Simulation summary

Formula & Space group & Case & Functional & Remark & Surface energy [J/m²] & expt. \\
\hline
chalcopyrite copper indium selenide (110) & - & 8.2 Å film & GGA-PBE & doubtful: it includes the strain energy of another functional's geometry & 0.39 & - \\
tetragonal Al1 Th2 (101) & I4/mcm, tetragonal & 6.7 Å film & r²SCAN & - & 1.30 & - \\
PbTe & Fm-3m & (110) surface, 18.1 Å film & r2SCAN+rVV10 & - & 0.46 & - \\
NiAs-type iron monotelluride (10$\bar{1}$0) & - & 10.7 Å film & GGA-PBE & - & 0.58 & - \\
cubic Re1 S1 Te1 (001) & F$\bar{4}$3m, cubic & 15.0 Å film & GGA-PBE & doubtful: it includes the strain energy of another functional's geometry & 0.54 & - \\
tetragonal As2 Ba1 Cu2 (101) & I4/mmm, tetragonal & 11.8 Å film & r²SCAN & - & 0.67 & - \\
fcc aluminium (110) & - & 8.5 Å film & GGA-PBEsol & - & 1.18 & Al (Fm-3m): mean surface energy = 1.12 J/m² \\
Ti6CN5 & C2/m & (100) surface, 9.0 Å film & GGA-PBEsol & doubtful: it includes the strain energy of another functional's geometry & 3.01 & - \\
orthorhombic Mo1 Ti1 (100) & Cmmm, orthorhombic & 9.4 Å film & GGA-PBEsol & - & 2.73 & - \\
hexagonal Ag1 Au2 Sn1 (11$\bar{2}$0) & P$\bar{6}$m2, hexagonal & 6.3 Å film & PET-OMat-S (machine-learned potential) & - & 0.56 & - \\
dhcp cobalt metal (0001) & - & 9.9 Å film & GGA-PBEsol & - & 2.48 & Co (Fm-3m): mean surface energy = 2.282 J/m² (high temperature, near melting point) \\
gamma titanium monoaluminide (101) & - & 13.9 Å film & GGA-PBEsol & doubtful: it includes the strain energy of another functional's geometry & 1.87 & - \\